| Compound | Space group | Theory | Formation energy per atom [eV/atom] |
|---|---|---|---|
| AlHg2In3Te8 | C2 | PBEsol+D3 | -0.28 |